First-principles data

With HSE06, we obtain for orthorhombic ZrAlSb₂ (Amm2) an average DOS within approximately ±0.2 eV of the Fermi level of 0.238 states/eV per atom and a mean carrier speed at the Fermi energy of 7.937 10⁵ m/s.
With PET-OMat-S (machine-learned potential), we obtain for hexagonal AuPd (P6̄m2) a V/N of 16.6 Å³ per atom.
Calculations on orthorhombic TaTiVSi₆ (Fmm2) with HSE06 yield a calculated energy band gap of 0.00 eV.
With r²SCANh, we obtain for orthorhombic ordered Sn₀.₇₅Si₀.₂₅O₂ (Cmmm) a calculated energy band gap of 2.98 eV.